{"formula": "TaCoSi", "sg": "Pnma", "case": "Ge on the Si site, 1 out of 8", "xc": "DFT-HSE06", "mean density of states in a window of roughly ±0.4 eV centred on E_F [states/eV per atom]": 0.209}